Task: estimate the DFT (r2SCAN) result for Rb4IrO4 (C2/m).
Answer: largest spin magnetic moment in an atom-centered sphere 1.17 μB

Task: estimate the DFT (r2SCAN) result for RhZn3 (I4/mmm).
Answer: D(EF) 0.31 per eV per atom